[r2SCAN shifted to the HSE06 gap] LaN₃Ni (space group #12): computed excess of the optical onset over the energy gap = 0.47 eV, photon energy at which the direct absorption coefficient reaches 10 μm⁻¹ = 1.68 eV, α_direct at λ = 589 nm = 8.2 per μm, ideal PCE at 0.5 μm absorber thickness (direct transitions only) = 19.9 %
[r2SCAN shifted to the HSE06 gap] Cu₂S₅Sr₂Zr (space group #12): computed excess of the optical onset over the energy gap = 0.26 eV, photon energy at which the direct absorption coefficient reaches 10 μm⁻¹ = 2.58 eV, α_direct at λ = 589 nm = 3.2 per μm, ideal PCE at 0.5 μm absorber thickness (direct transitions only) = 22.5 %
[r2SCAN shifted to the HSE06 gap] MgO₁₆P₄Sn₂Sr₂Zn₂ (space group #1): computed excess of the optical onset over the energy gap = 0.18 eV, photon energy at which the direct absorption coefficient reaches 10 μm⁻¹ = 2.77 eV, α_direct at λ = 589 nm = 0.00 per μm, ideal PCE at 0.5 μm absorber thickness (direct transitions only) = 7.1 %
[r2SCAN+U shifted to the HSE06 gap] CuFe₄NiO₈ (space group #12): computed excess of the optical onset over the energy gap = 0.03 eV, photon energy at which the direct absorption coefficient reaches 10 μm⁻¹ = 2.72 eV, α_direct at λ = 589 nm = 0.00 per μm, ideal PCE at 0.5 μm absorber thickness (direct transitions only) = 12.0 %
[r2SCAN shifted to the HSE06 gap] LiNd₂O₆Os (space group #14) (remark: 4f levels left out): computed excess of the optical onset over the energy gap = 0.29 eV, photon energy at which the direct absorption coefficient reaches 10 μm⁻¹ = 2.88 eV, α_direct at λ = 589 nm = 0.00 per μm, ideal PCE at 0.5 μm absorber thickness (direct transitions only) = 7.7 %
[r2SCAN shifted to the HSE06 gap] CsMo₂O₈Pu (space group #164): computed excess of the optical onset over the energy gap = 0.18 eV, photon energy at which the direct absorption coefficient reaches 10 μm⁻¹ = 2.97 eV, α_direct at λ = 589 nm = 0.00 per μm, ideal PCE at 0.5 μm absorber thickness (direct transitions only) = 8.7 %
[r2SCAN shifted to the HSE06 gap] CdO₄Te (space group #13): computed excess of the optical onset over the energy gap = 0.70 eV, photon energy at which the direct absorption coefficient reaches 10 μm⁻¹ = 4.05 eV, α_direct at λ = 589 nm = 0.00 per μm, ideal PCE at 0.5 μm absorber thickness (direct transitions only) = 3.9 %
[r2SCAN shifted to the HSE06 gap] Cr₂CsO₈Pd (space group #147): computed excess of the optical onset over the energy gap = 0.08 eV, photon energy at which the direct absorption coefficient reaches 10 μm⁻¹ = 2.11 eV, ideal PCE at 0.5 μm absorber thickness (direct transitions only) = 22.1 %